DFT results

Within DFT (PBEsol), P substituting for Ni at the coincidence interface of NiAl(110) with Si-terminated 3C-SiC(111) (one solute atom per 1.16 nm², matched at 10:14 surface cells, rotated by 10.9°, SiC strained by 1.4% and -0.6%) (remark: the same calculation in r2SCAN missed its lab check; an idealized interface, with no sites tried inside the SiC) is found to have a Rice-Wang change in work of separation per solute atom, solute on the NiAl fracture surface (negative if embrittling) of -0.48 eV.

Zn at the coincidence boundary between Cu (111) and Ru (0001) (areal solute density 1/0.72 nm⁻², commensurate 13:12 surface cells, θ = 16.1°, ε(Ru) = -2.7%, -2.7%) was studied in DFT (PBEsol) (remark: the same calculation in r2SCAN missed its lab check; an idealized interface, with no sites tried inside the Ru; the conductor would break within itself first), where its free-surface minus interface segregation energy per solute atom (Rice-Wang, negative = embrittling), with the solute on the Cu fracture surface equals -0.12 eV.